Simulation summary

[LDA] MgPb3S4 (space group R-3m, No. 166), (11-20) surface plane, 6.1 Å thick layer: electron affinity χ = 4.61 eV
[r²SCAN] Sn5SiGe8 (space group Cm, No. 8): ρ = 5.336 g/cm3, avg. NN distance r_NN = 2.530 Å, unit cell dimension a = 14.01 Å, cell parameter along the b axis = 4.225 Å, c-axis length = 12.71 Å, ∠(a, c) of the conventional cell = 95.76 deg
[GGA-PBEsol] BaMgCu (space group P4/nmm), (100) surface, 8.7 Å film: surface formation energy = 0.66 J/m^2
[HSE] Zr6N6TeS2 (space group P-31m): electron effective mass = 0.40 m_e
[GGA-PBEsol] TiAl3-type Pd3In (space group I4/mmm, No. 139), Sb_Pd center (site 2 of 2), on 1 of 24 sublattice sites: D(E) averaged from about 0.4 eV below to about 0.4 eV above E_F = 0.480 states/eV per atom
[HSE06+D3] HfZr2TiS8 (space group P2, No. 3), sheet, 2 monolayers: computed minimum direct energy gap = 1.606 eV
[TM] Pd2Si (space group P4/nmm), (100) surface, 7.4 Å film (remark: doubtful: it includes the strain energy of another functional's geometry): surface formation energy = 1.69 J/m^2
[GGA-PBEsol] InAl5N5P (space group Cm, No. 8), H_i (q = 0) center, relative to the pure elements, supercell of 36 atoms: formation energy = 1.67 eV
[HSE] Sr2Pt3PdAl4 (space group P-4m2), neutral Al-on-Pt antisite (4-fold site), 30-atom cell: D(E) averaged from about 0.4 eV below to about 0.4 eV above E_F = 0.405 states/eV per atom
[GGA-PBEsol] IrRhCoNi (space group R3m, No. 160): computed bandgap energy = 0.00 eV
[GGA-PBEsol] Ba3Pd2Ge4 (space group C2/m, No. 12): Debye temperature Θ_D from the average sound velocity = 224.7 K
[PET-OMAD-S (machine-learned potential)] Zr8Au (space group I4/mmm) (remark: doubtful: it relaxed to a cell whose proportions differ from the given one's by over 8%): stiffness matrix element C44 = 39.54 GPa, ν_H = 0.393, polycrystalline longitudinal sound velocity = 3.912 km/s, transverse sound velocity v_t of the polycrystalline aggregate = 1.640 km/s, Debye temperature Θ_D from the average sound velocity = 199.4 K
[DD-RSH-CAM] CsRbCa2As2 (space group P4mm, No. 99): E_onset (α = 10 μm⁻¹) = 2.970 eV, reflectivity at 589 nm = 19.70 %, refractive index n (λ = 589 nm) = 2.596, k (589 nm) = 0.000, refractive index n (λ = 193 nm) = 0.904, k (193 nm) = 1.501
[GGA-PBEsol] Ba3SiO (space group Pnma), (001) surface, 14.8 Å film: electron affinity χ = 1.49 eV
[r2SCAN+SOC] Mg5Pt6Al (space group Immm): D(E) averaged from about 0.4 eV below to about 0.4 eV above E_F = 0.219 states/eV per atom
[SevenNet-l3i5+D3(BJ) (machine-learned potential)] MgZn3O4 (space group Cc, No. 9), Cu_Zn center (site 3 of 3), on 1 of 12 sublattice sites: energy of substitution = 2.69 eV